transition-state theory on rev-vdW-DF2//r²SCAN+rVV10 (no better than guessing on published processes) predicts that the initial uptake of tricarbonyl(2,3-dimethylbutadiene)ruthenium after the inhibitor ethanol (100 Pa; a layer with a one-molecule gap in each cell wherever it stays) on clean (100) face of TiN versus amorphous Si3N4 carrying 4.3 NH2 and 4.3 NH groups per square nanometer (at 10 Pa precursor) (remark: this method missed its lab check on sticking probabilities; first steps on ideal surfaces, not a film's selectivity; one patch of a glass that a learned potential made; the limits are for a further step that takes 1 s or no time; the slab has a lower form; this approach missed its lab check on selectivity; uptake on Si3N4 is rough; uptake on TiN(100) may be too low) has a lower limit of log10 of the uptake rate on TiN(100) over that on Si3N4 (250 °C) of -10.3, a lower limit of log10 of the uptake rate on TiN(100) over that on Si3N4 (350 °C) of -11.2, a upper limit of log10 of the uptake rate on TiN(100) over that on Si3N4 (250 °C) of -7.7 and a upper limit of log10 of the uptake rate on TiN(100) over that on Si3N4 (350 °C) of -6.8.